Simulation summary

Sc2Te3 (P-31c)
functional: r²SCAN+rVV10
root-mean-square displacement of Sc along one axis at 298 K: 0.100 Å
root-mean-square displacement of Te along one axis at 298 K: 0.098 Å

barium magnesium oxide (BaMgO₂) (P3₁21)
functional: r²SCAN
root-mean-square displacement of Ba along one axis at 298 K: 0.090 Å
root-mean-square displacement of Mg along one axis at 298 K: 0.078 Å
root-mean-square displacement of O along one axis at 298 K: 0.101 Å

KB3H8 (P21/m)
functional: r²SCAN
root-mean-square displacement of K along one axis at 298 K: 0.206 Å
root-mean-square displacement of B along one axis at 298 K: 0.185 Å
root-mean-square displacement of H along one axis at 298 K: 0.262 Å

Co4Nb2O9 (P-3c1)
functional: r²SCAN+U
root-mean-square displacement of Co along one axis at 298 K: 0.078 Å
root-mean-square displacement of Nb along one axis at 298 K: 0.067 Å
root-mean-square displacement of O along one axis at 298 K: 0.082 Å

YOF (Pbca)
functional: r²SCAN
root-mean-square displacement of Y along one axis at 298 K: 0.063 Å
root-mean-square displacement of O along one axis at 298 K: 0.073 Å
root-mean-square displacement of F along one axis at 298 K: 0.089 Å

calcium niobium tungsten oxide (Ca₂NbWO₆) (P2₁/c)
functional: r²SCAN+U
root-mean-square displacement of Ca along one axis at 298 K: 0.085 Å
root-mean-square displacement of Nb along one axis at 298 K: 0.056 Å
root-mean-square displacement of W along one axis at 298 K: 0.053 Å
root-mean-square displacement of O along one axis at 298 K: 0.083 Å

CuAl₂CrTi₂S₈ (Cm)
functional: r²SCAN
root-mean-square displacement of Cu along one axis at 298 K: 0.096 Å
root-mean-square displacement of Al along one axis at 298 K: 0.085 Å
root-mean-square displacement of Cr along one axis at 298 K: 0.078 Å
root-mean-square displacement of Ti along one axis at 298 K: 0.084 Å
root-mean-square displacement of S along one axis at 298 K: 0.081 Å

Rb₂AgPS₄ (P1̄)
functional: r²SCAN+rVV10
root-mean-square displacement of Rb along one axis at 298 K: 0.173 Å
root-mean-square displacement of Ag along one axis at 298 K: 0.175 Å
root-mean-square displacement of P along one axis at 298 K: 0.120 Å
root-mean-square displacement of S along one axis at 298 K: 0.142 Å

1T-hafnium ditelluride
functional: r²SCAN+rVV10
root-mean-square displacement of Hf along one axis at 298 K: 0.097 Å
root-mean-square displacement of Te along one axis at 298 K: 0.090 Å

type-IV clathrate silicon
functional: r²SCAN
root-mean-square displacement of Si along one axis at 298 K: 0.079 Å

TaON (tantalum oxynitride) (C2/m)
functional: r²SCAN
root-mean-square displacement of Ta along one axis at 298 K: 0.057 Å
root-mean-square displacement of O along one axis at 298 K: 0.088 Å
root-mean-square displacement of N along one axis at 298 K: 0.072 Å

TlBiS₂ (thallium bismuth sulfide) (R3̄m)
functional: r²SCAN+rVV10
root-mean-square displacement of Tl along one axis at 298 K: 0.152 Å
root-mean-square displacement of Bi along one axis at 298 K: 0.110 Å
root-mean-square displacement of S along one axis at 298 K: 0.114 Å

lithium chromium chloride (Li₅CrCl₈) (Cmmm)
functional: r²SCAN+U
root-mean-square displacement of Li along one axis at 298 K: 0.167 Å
root-mean-square displacement of Cr along one axis at 298 K: 0.102 Å
root-mean-square displacement of Cl along one axis at 298 K: 0.123 Å

pyrochlore Tm₂V₂O₇
functional: r²SCAN+U
root-mean-square displacement of Tm along one axis at 298 K: 0.091 Å
root-mean-square displacement of V along one axis at 298 K: 0.076 Å
root-mean-square displacement of O along one axis at 298 K: 0.080 Å

BiSbS3 (Pnma)
functional: r²SCAN+rVV10
root-mean-square displacement of Bi along one axis at 298 K: 0.118 Å
root-mean-square displacement of Sb along one axis at 298 K: 0.128 Å
root-mean-square displacement of S along one axis at 298 K: 0.110 Å

strontium aluminum phosphide (Sr₃AlP₃) (Pnma)
functional: r²SCAN+rVV10
root-mean-square displacement of Sr along one axis at 298 K: 0.100 Å
root-mean-square displacement of Al along one axis at 298 K: 0.090 Å
root-mean-square displacement of P along one axis at 298 K: 0.093 Å